First-principles data

[DFT-LDA] rhombohedral YAu4Zn3(10-10) surface (space group R-3m, #166), 3.8 Å slab (remark: doubtful: it includes the strain energy of another functional's geometry): surface formation energy = 1.49 J/m²